Computed values

We ran HSE12 on Zn<sub>2</sub>AgLa (Fm-3m) and found that its density of electronic states g(E) within roughly 0.2 eV on either side of the Fermi level is 0.334 states/eV per atom, its ⟨v<sub>F</sub>⟩ is 4.922 10⁵ m/s, its G<sub>H</sub> is 17.69 GPa, its polycrystalline Young's modulus (Hill) is 48.52 GPa, its C<sub>11</sub> is 88.99 GPa and its C<sub>12</sub> is 49.72 GPa. When ordered GaP<sub>0.5</sub>As<sub>0.5</sub> (P4/mmm) is calculated with rVV10, the density of electronic states g(E) within roughly 0.2 eV on either side of the Fermi level is 0.491 states/eV per atom and the ⟨v<sub>F</sub>⟩ is 7.521 10⁵ m/s. When MoVTa (Imma) (shear strain of +3.6% between the [010] and [001] directions) is calculated with r²SCAN+SOC, the density of electronic states g(E) within roughly 0.2 eV on either side of the Fermi level is 0.458 states/eV per atom. When Pd<sub>4</sub>MoTi (C2/m) is calculated with AM05, the density of electronic states g(E) within roughly 0.2 eV on either side of the Fermi level is 0.697 states/eV per atom.